Computed values

Within DFT-r2SCAN, N7Sc6 in P-3m1 (element: Sc) is found to have an average screening contribution to the Sc 2p3/2 shift of 1.06 eV.
ZnSc7N8 in Fm-3m (element: Sc) was studied in DFT-r2SCAN, where its average screening contribution to the Sc 2p3/2 shift equals 1.46 eV.
Within DFT-r2SCAN, N6Sc5Zn in R3m (element: Sc) is found to have an average screening contribution to the Sc 2p3/2 shift of 1.48 eV.